Computed values

Ta2Nb2Ni5 (space group Immm)
functional: HSE
electronic density of states near the Fermi level (within about 0.2 eV): 0.613 states/eV per atom

Co3Ga (space group Pm-3m)
functional: PBEsol+SOC
calculated band gap: 0.00 eV